First-principles data

Q: What does DFT (r2SCAN) give for tetragonal Mg-Ga-Sn compound Mg4GaSn (P4/mmm)?
A: The lattice constant a is 4.655 Å, the lattice constant c is 6.668 Å, the density is 3.283 g/cm³, the mean distance to the nearest neighbour is 2.829 Å and the shortest distance between two atoms is 2.811 Å.

Q: What does DFT (r2SCAN) give for Ti substituting for Zr in ZrPdSi (Pnma) (1 in 8)?
A: The lattice constant a is 6.610 Å, the lattice constant b is 3.876 Å, the lattice constant c is 7.591 Å, the mean distance from the doped site to its 15 nearest neighbours is 3.030 Å and the change in volume per atom is -1.233 %.

Task: estimate the r²SCAN+rVV10 result for the Pd_Sn defect in berndtite (SnS2) (P-3m1) (1 in 9).
Answer: lattice constant a 3.640 Å, lattice constant c 5.948 Å, mean distance from the doped site to its 6 nearest neighbours 2.413 Å and change in volume per atom -1.397 %

Task: estimate the DFT (r2SCAN) result for Pt2Cu3 (C2/m).
Answer: lattice constant a 8.264 Å, lattice constant b 3.789 Å and lattice constant c 5.856 Å

Q: What does hybrid DFT (HSE06) give for ScSi2TaO8 (I-4)?
A: The lattice constant a is 4.652 Å and the lattice constant c is 10.32 Å.

Q: What does r²SCAN+rVV10 give for the Sb_Bi defect (site 2 of 2) in trigonal GeBi4Te7 (P-3m1) (1 in 12)?
A: The lattice constant a is 4.355 Å, the lattice constant c is 24.24 Å, the mean distance from the doped site to its 6 nearest neighbours is 3.102 Å and the change in volume per atom is -0.369 %.

Q: What does DFT (r2SCAN) give for P substituting for S in TaNb4Se2S2 (C2/m) (1 in 6)?
A: The lattice constant a is 13.73 Å, the lattice constant b is 3.391 Å, the lattice constant c is 9.553 Å, the mean distance from the doped site to its 6 nearest neighbours is 2.563 Å and the change in volume per atom is 0.269 %.

Q: What does DFT (r2SCAN) give for hexagonal Mg-Pt-In-Al compound Mg4Pt2InAl (P-6m2)?
A: The lattice constant a is 4.513 Å, the lattice constant c is 8.476 Å, the density is 6.987 g/cm³, the mean distance to the nearest neighbour is 2.698 Å and the shortest distance between two atoms is 2.606 Å.